First-principles data

## WRuO<sub>5</sub> (P2<sub>1</sub>/c, #14)
r²SCAN+rVV10 results
volume per atom: 10.9 Å3/atom

## Pt<sub>6</sub>Ni<sub>4</sub>LaCa (P6/mmm, #191)
r2SCAN meta-GGA results
theoretical E<sub>g</sub>: 0.00 eV

## In<sub>4</sub>Ba<sub>6</sub>NOF<sub>25</sub> (Pm, #6)
r2SCAN meta-GGA results
modulus of rigidity (G): 20 GPa
Young's modulus: 54 GPa

## V2ZnN (P63/mmc), no spin
r2SCAN meta-GGA results
crystal density: 6.53 g cm⁻³
cohesive energy (E<sub>coh</sub>): 4.65 eV atom⁻¹
density of states at the Fermi level: 0.685 per eV per atom

## Sc3Ge (Cmcm)
r2SCAN meta-GGA results
maximum atomic magnetic moment μ<sub>max</sub>: 0.30 μB
spontaneous magnetization: 0.00 T
magnitude of the spin polarization at the Fermi level: 0.00 %
energy of the lowest non-ferromagnetic order relative to the ferromagnetic state: -26.9 meV per magnetic atom

## NaBa2BrO6 (Fm-3m)
r2SCAN meta-GGA results
K<sub>0</sub>: 91 GPa

## Tc<sub>3</sub>SnCu<sub>3</sub>CaO<sub>12</sub> (P2<sub>1</sub>/m, #11)
r²SCAN+U results
K<sub>0</sub>: 221 GPa

## cubic Ni<sub>4</sub>N, (111) facet
r2SCAN meta-GGA results
electron work function: 5.20 eV

## α-MnO<sub>2</sub>
r²SCAN+U results
modulus of rigidity (G): 51 GPa
Young's modulus: 136 GPa

## Ni<sub>4</sub>Si<sub>3</sub>B (Pm, #6)
r2SCAN meta-GGA results
net magnetic moment μ: 0.00 μB per atom

## CsCuTe4 (P213)
r²SCAN+rVV10 results
K<sub>0</sub>: 13 GPa

## GaFe<sub>3</sub>K<sub>4</sub>O<sub>8</sub> (P-4, #81)
r²SCAN+U results
crystal density: 3.47 g cm⁻³
formation energy ΔE<sub>cp</sub> relative to the most competing phases: 15 meV atom⁻¹

## FeZn<sub>3</sub>O<sub>4</sub> (Pca2<sub>1</sub>, #29)
r²SCAN+U results
maximum atomic magnetic moment μ<sub>max</sub>: 3.28 μB
spontaneous magnetization: 0.00 T
energy of the lowest non-ferromagnetic order relative to the ferromagnetic state: -46 meV per magnetic atom

## In<sub>2</sub>SrGeO<sub>6</sub> (Ibca, #73)
r2SCAN meta-GGA results
volume per atom: 13.4 Å3/atom

## AgTa<sub>3</sub>Si (P4/mbm, #127)
r2SCAN meta-GGA results
volume per atom: 17.4 Å3/atom

## CuRuO5 (P21/c)
r²SCAN+rVV10 results
crystal density: 5.72 g cm⁻³
formation energy ΔE<sub>cp</sub> relative to the most competing phases: 157 meV atom⁻¹
cohesive energy (E<sub>coh</sub>): 4.23 eV atom⁻¹